Calculated properties

rev-vdW-DF2 gives CH2/Ru(0001) precovered with dmbd at a density of 1.3 nm⁻² (1.59 nm² cell, dmbd: 2,3-dimethylbutadiene) a shortest bond from adsorbate C to surface Ru of 2.06 Å, a shortest bond from adsorbate H to surface Ru of 1.81 Å and a longest C-H bond length within the adsorbate of 1.23 Å.